Calculated properties

When the band of the O-H stretch of weakly hydrogen-bonded OH bonded to Si (the lower in wavenumber of 2 such; 3 modes per cell) at the reacting site before the step O-SiMe3* + WF6 → O-WF5* + SiMe3F (earlier: SiMe3(NMe2) binds at O-H and loses NMe2 as HNMe2) on α-cristobalite SiO2(101) with 4.9 single silanols per nm² (1.6 nm² cell) is calculated with r²SCAN+rVV10 (remark: such values missed their lab check in r2SCAN+rVV10), the harmonic frequency ω of the band's lowest-frequency mode is 3689 cm^-1 and the highest harmonic frequency in the band is 3697 cm^-1.
We ran r²SCAN ΔSCF on r²SCAN+rVV10 geometries on a surface Hf atom (bonded to 3 O and 3 F, and to O of the adsorbate; 2.7 Å below the adsorbate-free surface's top heavy atom) beside intact adsorbed iPrOH on amorphous HfO₂ with 6.7 F atoms/nm² (adsorption density 0.84 nm⁻²) (remark: its lab check passed, but had no case like this; one small patch, and a learned potential made the glass; the surface is metastable, as it has a lower form; a bond of the surface opens; less sure for a transition metal in a compound) and found that its XPS chemical shift of Hf 4f7/2 from the substrate component is 0.64 eV, its initial-state component of the Hf 4f7/2 binding energy shift with respect to the substrate line is 0.44 eV and its core-hole screening contribution to the Hf 4f7/2 BE shift relative to the substrate signal is 0.20 eV.